Simulation summary

The reaction Ge-Ge + H2O → Ge-OH + H-Ge of one molecule with one Ge-Ge bond in GeSe with an amorphous structure (a 2.59-Å bond chosen so that both the transition state and the product are low in energy, with 2 Se and 1 Ge on the attacked Ge and 3 Se and 1 Ge on the leaving Ge at 107°, 116° and 122° to the bond) was studied in r2SCAN on r2SCAN+rVV10 geometries (remark: barely checked against measurements; a learned potential made the glass; probably about 0.2 eV too low, to judge by coupled cluster on molecules; the highest of 2 saddles), where its ETS (vs. free gas + empty glass) equals 0.61 eV and its activation energy relative to the molecule's lowest-energy state next to the bond equals 0.49 eV.
Within r2SCAN on r2SCAN+rVV10 geometries, the reaction Si-O + HCl → Si-Cl + H-O of one molecule with one Si-O bond in Hf2Si2O5N2 with an amorphous structure (a single typical 1.67 Å bond between the attacked Si (bound to 2 O, 2 N) and the leaving O (bound to 2 Si, bond angle 129°)) (remark: barely checked against measurements; a learned potential made the glass; other bonds change too; probably about 0.2 eV too low, to judge by coupled cluster on molecules; the search is unsure in glasses with a metal; the highest of 2 saddles) is found to have an ETS (vs. free gas + empty glass) of 2.02 eV and an activation energy relative to the molecule's lowest-energy state next to the bond of 0.18 eV.